{"compound": "ionizing electron–Ru(CO)4(PF3) collision producing Ru(CO)3(PF3) + CO⁺ + 2e in the gas phase", "method": "ωB97M-V//ωB97X-D3(BJ)", "remark": "not checked against measurements", "thermochemical threshold energy at 0 K [eV]": 15.61}
{"compound": "amorphous Ga-Zn-O with Ga:Zn = 5:1", "system": "Ga atom (bonded to 4 O; 2.66 Å from the defect) at interstitial H (charge -1; as a hydroxyl; nearest metals Ga at 2.3 Å, Zn at 2.4 Å, Ga at 2.5 Å, Ga at 2.6 Å and Ga at 2.7 Å)", "method": "HSE06 on r²SCAN geometries", "remark": "such values missed their lab check; a learned potential made the glass; metals trap two of the electrons, and in HSE06 such forms are almost never as stable as charge +1; includes a lasting rearrangement of the glass; the sign means little, as η is near 1", "quadrupole coupling C_Q of ⁷¹Ga [MHz]": 9.5}
{"compound": "bare W(110)", "system": "reaction HfCp2Me2 → Hf(C5H5)2Me* + Me* (HfCp2Me2 = bis(cyclopentadienyl)dimethylhafnium) at a full inhibitor layer of ethanol (bound by EtOH → C2H5O* + ½ H2; 6.7 per nm²), 1.48 nm² cell, gas at 10 Pa", "method": "transition-state theory on optB88-vdW//r²SCAN+rVV10", "remark": "not checked against measurements; a product has no bond to the surface, and might desorb; its electronic state is in doubt; the inhibitors move aside, over an unknown barrier; with estimated vibrations", "log10 of the net rate per site in s⁻¹, ignoring competing reactions (150 °C)": -37.3, "log10 of the net rate per site in s⁻¹, ignoring competing reactions (250 °C)": -30.9, "log10 of the net rate per site in s⁻¹, ignoring competing reactions (350 °C)": -26.6}
{"compound": "low-density amorphous structure of InGaZnO4 at 5.24 grams per cubic centimetre", "system": "Zn atom (neighbours O at 1.87, 1.89, 2.09 and 2.12 Å; nearest metal In at 2.93 Å; 2.89 Å from the defect) at interstitial H (charge +1; as a hydroxyl; nearest metals In at 2.8 Å, Zn at 2.9 Å, In at 3.0 Å, Zn at 3.0 Å and In at 3.1 Å)", "method": "LAK ΔSCF on r²SCAN geometries", "remark": "not checked against measurements; a learned potential made the glass; includes a lasting rearrangement of the glass; without the cell's charged background, about 0.2 eV higher per unit of positive charge", "core-level Zn 2p binding-energy shift (relative to its element's mean in the defect-free film) [eV]": 0.13}
{"compound": "the reaction CH2CHCH2* + O* → CH2CCH2* + OH* on Mo(111)", "method": "harmonic transition-state theory on rev-vdW-DF2", "remark": "this method missed its lab check on barriers", "log10 of the forward rate constant in s⁻¹ (200 °C, per site at unit coverages)": 1.3, "log10 of the forward rate constant in s⁻¹ (300 °C, per site at unit coverages)": 3.3, "log10 of the forward rate constant in s⁻¹ (400 °C, per site at unit coverages)": 4.7, "log10 of the backward rate constant in s⁻¹ (300 °C, per site at unit coverages)": 7.5}
{"compound": "Al(CH3CH(CH2)CH3)I* → Al(CH3CH(CH2)CH3)* + I* on Al-terminated Al3Ti(110)", "method": "rev-vdW-DF2", "remark": "this method puts whole depositions too far uphill", "reaction energy (each species adsorbed separately) [eV]": 0.13}
{"compound": "wurtzite-type GaN containing 8.33 at.% substitutional arsenic on an anion basis", "system": "relaxed lattice, Ga48N44As4 simulation cell, single ferroelectric domain", "method": "LDA", "remark": "the same calculation in r2SCAN+rVV10 missed its lab check", "piezoelectric constant d33 [pm/V]": 2.8, "piezoelectric constant d31 [pm/V]": -1.4, "piezoelectric constant d15 [pm/V]": -3.0, "piezoelectric constant d33,f of a clamped film (along c) [pm/V]": 2.16}
{"compound": "fourth transition state in the aqueous cleavage of the Si-O bond of SiF3-OSiH3 (a cluster model of SiO2) by water (helped by H3PO4)", "system": "3 further explicit waters, etchant at 1 mol/L, associative path; at this point: Si-O breaks", "method": "B3LYP-D4/C-PCM", "Si-O distance (bond to the leaving group) [Å]": 2.535, "magnitude of the imaginary frequency [cm-1]": 90}
{"compound": "platinum (111) surface, bare before adsorption, with 5.0 × 10¹⁴ O atoms/cm² adsorbed", "system": "reaction 1/2 O2(g) → O(surface), periodic surface cell, 0.80 nm² in area", "method": "rev-vdW-DF2//r²SCAN+rVV10", "remark": "r2SCAN+rVV10 missed its lab check; r2SCAN+rVV10's magnetism here may be an artefact", "mean reaction energy (from zero up to this coverage) [eV]": -1.13, "mean reaction energy (from 3.7 per nm² up to this coverage) [eV]": -0.67}
{"compound": "GaN (wurtzite), Zn content 4.17% and Ti content 4.17% of cation sites", "system": "zero stress, one Ga44Zn2Ti2N48 special quasirandom structure (SQS), single-domain", "method": "HSE06", "remark": "not checked against measurements", "elastic constant C11 [GPa]": 354, "elastic constant C12 [GPa]": 134, "elastic constant C13 [GPa]": 101, "elastic constant C33 [GPa]": 381, "elastic constant C44 [GPa]": 96}
{"compound": "Si3H8(ads) on Ti5Si3(0001) with Si/Ti termination", "method": "RPBE//rev-vdW-DF2", "remark": "the same calculation in rev-vdW-DF2 missed its lab check on binding energies; its magnetic state may differ from rev-vdW-DF2's; the program warned about an electronic state", "harmonic free energy of adsorption at 10 Pa (200 °C) [eV]": -0.11, "harmonic free energy of adsorption at 10 Pa (300 °C) [eV]": 0.18, "harmonic free energy of adsorption at 10 Pa (400 °C) [eV]": 0.46}
{"compound": "isolated neutral Mg–Te atom pair", "system": "screened-to-unscreened ratio of the internuclear potential, for the lowest state found", "method": "scalar-relativistic r²SCAN", "remark": "not checked against measurements; the basis may hold a barely bound electron too tightly", "screening function (0.4 Å apart)": 0.0994}
{"compound": "amorphous In-Ga oxide (In:Ga = 2:1)", "system": "O atom (bonded to 2 In and 1 Ga; to 3 In without the defect; 2.41 Å from the defect) at an O vacancy holding two H (charge 0; as two H on metals; the missing O was bonded to 4 In; nearest metals In at 2.1 Å, In at 2.2 Å, In at 2.6 Å, In at 2.6 Å and In at 3.5 Å)", "method": "r2SCAN", "remark": "not checked against measurements; a learned potential made the glass; with the core hole its sign may differ", "initial-state O 1s binding-energy shift (relative to its element's mean in the defect-free film) [eV]": -0.04, "initial-state O 1s binding-energy shift (relative to the same atom without the defect) [eV]": 0.22}
{"compound": "ion-pair production in the gas phase (e + (CF3)2C=CH2 → CF3C(CF2)CH2⁺ + F⁻ + e)", "system": "parent molecule: hexafluoroisobutene", "method": "CCSD(T)//ωB97X-D3(BJ)", "remark": "not checked against measurements", "thermochemical threshold energy at 0 K [eV]": 9.74}
{"compound": "amorphous indium gallium zinc oxide with an atomic ratio of In:Ga:Zn = 1:1:4", "system": "O atom (neighbours Ga at 1.87 Å (which has 3 O), Zn at 1.98 Å (4 O), In at 2.28 Å (5 O), In at 2.57 Å (6 O); 2.77 Å from the defect) at an O vacancy holding two H (charge 0; as two H on metals; the missing O was bonded to 2 Ga and 1 Zn; nearest metals Zn at 1.9 Å, Ga at 1.9 Å, Ga at 2.1 Å, Ga at 3.0 Å and Ga at 3.1 Å)", "method": "r2SCAN", "remark": "not checked against measurements; a learned potential made the glass; includes a lasting rearrangement of the glass; with the core hole its sign may differ", "initial-state O 1s binding-energy shift (relative to its element's mean in the defect-free film) [eV]": -0.03, "initial-state O 1s binding-energy shift (relative to the same atom without the defect) [eV]": 0.40}
{"compound": "amorphous HfO2 with 6.7 OH per 100 Å² of surface", "system": "reaction O-H* + Hf(NMe2)4 → O-Hf(NMe2)3* + HNMe2 (Hf(NMe2)4 = tetrakis(dimethylamido)hafnium) at a full inhibitor layer of acetylacetone (enol) (bound by Hacac + OH* → C5H7O2* + H2O; 3.3 per nm²), 1.19 nm² of surface per supercell", "method": "HSE06-D3(BJ)//r²SCAN+rVV10", "remark": "not checked against measurements; a surface atom is drawn up, over an unknown barrier; from a constrained structure, not a true saddle; one patch of a glass that a learned potential made; the top may be a constrained point on the way into the layer; the true top may be higher", "transition-state energy (relative to the separated reactants) [eV]": 1.49, "activation barrier (from the adsorbed state) [eV]": 2.30, "shift of the transition-state energy by the inhibitor (inhibited less uninhibited surface, each at its best site) [eV]": 3.54}
{"compound": "scandium-doped ZrO2 in the polar Pca2_1 phase, Sc on 6.25% of cation sites with compensating V_O on 1.56% of O sites", "system": "(111) film under +3% biaxial strain, one quasirandom Zr30Sc2O63 supercell, lowest of the unconstrained polarization-reversal paths found, 32 f.u. reversed", "method": "LDA", "remark": "not checked against measurements; the polar phase is strongly distorted; its saddle is one of uniform reversal", "switching barrier [meV per formula unit]": 12.0}
{"compound": "alpha-Al2O3", "space_group": "R-3c", "system": "interstitial N, charge +1, spin 1, about C1 symmetry, nucleus: Al with 5 O at 1.78 to 2.00 Å and 1 N at 1.90 Å, 1.9 Å from the atom with the most spin", "method": "HSE06", "remark": "a lower, rearranged state exists; the ground state is unsure; the isotropic part lacks core polarization", "isotropic ²⁷Al hyperfine coupling a [MHz]": 23.4, "axial ²⁷Al hyperfine coupling b (A∥ = a + 2b) [MHz]": 5.02}
{"compound": "O atom adsorbed on bare TiC(100)", "system": "at an adsorbate coverage of 0.82 per square nanometre", "method": "r²SCAN+rVV10 in VASP", "remark": "this method missed its lab check", "adsorption energy (negative if bound) [eV]": -5.33, "adsorption energy (against half a free O2 molecule) [eV]": -2.52}
{"compound": "amorphous indium gallium zinc oxide with an atomic ratio of In:Ga:Zn = 2:1:1", "system": "O atom (bonded to 3 In; 3.63 Å from the defect) at interstitial H (charge +1; as a hydroxyl; nearest metals Zn at 2.3 Å, Zn at 2.3 Å, In at 2.6 Å, Ga at 2.8 Å and In at 3.0 Å)", "method": "LAK on r²SCAN geometries", "remark": "such values missed their lab check; a learned potential made the glass", "quadrupole coupling C_Q of ¹⁷O [MHz]": 4.32}
{"compound": "amorphous SiO2 with 4.1 OH per 100 Å² of surface", "system": "Mo(CO)6 adsorbed on a full inhibitor layer of (dimethylamino)trimethylsilane (bound by SiMe3(NMe2) + H* → SiC3H9* + C2H7N; 2.8 per nm²), 1.45 nm² of surface per supercell", "method": "HSE06-D3(BJ)//r²SCAN+rVV10", "remark": "not checked against measurements; one patch of a glass that a learned potential made; the slab has a lower form", "molecular adsorption energy (negative if bound) [eV]": -0.62}
{"compound": "gaseous CoCl(CO)2⁻", "system": "doublet, anion of: dicarbonylchlorocobalt", "method": "ωB97X-D3(BJ)", "zero-point energy [eV]": 0.438, "lowest harmonic wavenumber [cm-1]": 60, "highest harmonic wavenumber [cm-1]": 2040}
{"compound": "diamond cubic Si", "system": "In at a substitutional site complexed with Ga at a substitutional site, charge -1, spin 1/2, about C3v symmetry, nucleus: Si with 4 Si at 2.35 to 2.36 Å, 3.65 Å from the atom with the most spin, mean of 3 alike", "method": "DD-PBE0 on HSE06 geometries", "remark": "the isotropic part lacks core polarization", "isotropic ²⁹Si hyperfine coupling a [MHz]": -23.2, "axial ²⁹Si hyperfine coupling b (A∥ = a + 2b) [MHz]": -3.89}
{"compound": "Mo3B2", "space_group": "P4/mbm", "system": "averaged over orientations, single crystal with fully diffuse surfaces", "method": "r²SCAN + SOC + a Boltzmann size-effect model", "remark": "not checked against measurements; its bulk resistivity comes from a calculation that missed its lab check", "thin-film resistivity at 295 K (5 nm thick) [μΩ cm]": 31.3, "thin-film resistivity at 295 K (10 nm thick) [μΩ cm]": 26.5, "thin-film resistivity at 295 K (20 nm thick) [μΩ cm]": 24.2, "thin-film resistivity at 295 K (50 nm thick) [μΩ cm]": 22.9}